formula & system & theory & remark & H/D diffusivity ratio, D$_H$/D$_D$, at 100 °C & H/D diffusivity ratio, D$_H$/D$_D$, at 200 °C & H/D diffusivity ratio, D$_H$/D$_D$, at 300 °C & H/D diffusivity ratio, D$_H$/D$_D$, at 400 °C \\
\hline
amorphous indium gallium zinc oxide (In:Ga:Zn = 2:1:1 in atomic ratio) with interstitial hydrogen & 171-atom supercell, sample 1 & r2SCAN + transition-state theory & a learned potential made the glass; not checked against measurements & 1.9 & 1.6 & 1.5 & 1.4 \\
amorphous indium gallium zinc oxide (In:Ga:Zn = 2:1:3 in atomic ratio) with interstitial hydrogen & 162-atom supercell, sample 3 & r2SCAN + transition-state theory & a learned potential made the glass; not checked against measurements & 1.8 & 1.6 & 1.5 & 1.4 \\
interstitial H in a-InGaZnO$_4$ at a reduced density of 5.24 g/cm³ & 168-atom supercell, sample 2 & r2SCAN + transition-state theory & a learned potential made the glass; not checked against measurements & 3.4 & 2.5 & 2.1 & 1.9 \\